At the HSE06 on a learned potential's paths level, vacancy-mediated Ag self-diffusion in delafossite silver aluminate (R-3m) (ion charge: 1, path: the easiest) shows a migration energy ΔE_m of 0.64 eV. At the HSE06 on a learned potential's paths level, Cu migration by the interstitial mechanism in BaDyCuTe3 (Cmcm) (charge: 1, path: the easiest) shows a migration energy ΔE_m of 0.76 eV. At the r2SCAN meta-GGA level, Ga_i diffusion in tetragonal tin dioxide (P42/mnm) (rutile, 3+ charge state) shows a migration barrier along [0 0 1] of 0.14 eV and a 3D migration energy E_m (upper bound) of 2.01 eV. According to r2SCAN meta-GGA, Sn_i diffusion in cubic zinc telluride (F-43m) (zinc-blende, neutral charge state) has a ΔE_m for 3D migration of 0.35 eV. According to r2SCAN meta-GGA, diffusion of Cu-site Al via Cu vacancies in cubic copper (Fm-3m) (fcc) has a ΔE_m for 3D migration of 0.76 eV, a peak energy of the highest guest-atom jump of 0.67 eV, an activation energy of the diffusion coefficient of 1.85 eV, a single-vacancy formation energy of 1.18 eV and a binding energy between a solute atom and a vacancy (positive if favourable) of 0.08 eV. In experiments on Cu (Fm-3m), the activation energy of diffusion is 196.8 kJ/mol, or 2.04 eV (for Al). At the HSE06 hybrid DFT level, Sb_i diffusion in gallium nitride (wurtzite, 1- charge state) (remark: In r2SCAN a form with the displaced host atom further from the guest, or the host further rearranged, lies up to 0.3 eV below the lowest compact form; this method missed its lab check) shows a diffusion barrier in the (0 0 1) plane of 2.31 eV. According to HSE06 hybrid DFT, La_i diffusion in tetragonal hafnium silicate (I41/amd) (zircon-type, 3+ charge state) has a migration barrier along [0 0 1] of 1.93 eV. According to r2SCAN meta-GGA, diffusion of Se-site Cl via Se vacancies in hexagonal tungsten diselenide (P63/mmc) (bulk 2H, 1+ charge state) has a migration energy in the (0 0 1) plane of 3.14 eV, a peak energy of the highest guest-atom jump of 2.72 eV and a 3D migration energy E_m (upper bound) of 4.81 eV. At the r2SCAN meta-GGA level, diffusion of Ta-site Ag via Ta vacancies in cubic tantalum (Im-3m) (bcc) shows a ΔE_m for 3D migration of 1.12 eV, a peak energy of the highest guest-atom jump of 1.12 eV, an activation energy of the diffusion coefficient of 3.93 eV, a single-vacancy formation energy of 3.05 eV and a binding energy between a solute atom and a vacancy (positive if favourable) of 0.24 eV. At the r2SCAN meta-GGA level, diffusion of C-site Ga via C vacancies in cubic carbon (Fd-3m) (diamond-cubic, 2- charge state, unpaired electrons: 1) (remark: r2SCAN's barrier changed by -0.39 eV from the smaller supercell to the larger, so it may not be converged in the cell's size) shows a ΔE_m for 3D migration of 8.17 eV and a peak energy of the highest guest-atom jump of 8.17 eV. According to RPA+ on HSE06's orbitals, H_i diffusion in HZO (ordered ferroelectric, 1+ charge state) (remark: this method missed its lab check) has a diffusion barrier in the (0 1 0) plane of 0.88 eV. At the r2SCAN meta-GGA level, La migration by the interstitial mechanism in Si (Fd-3m) (diamond-cubic, charge +3) (remark: At the highest saddle the closed shell isn't the lowest electronic state; If the spin changes on the way, to 2 unpaired electrons, the barrier in r2SCAN could be as low as 0.94 eV; If the spin changes on the way, to 2 unpaired electrons, the barrier in HSE06 could be as low as 1.17 eV) shows a ΔE_m for 3D migration of 1.08 eV.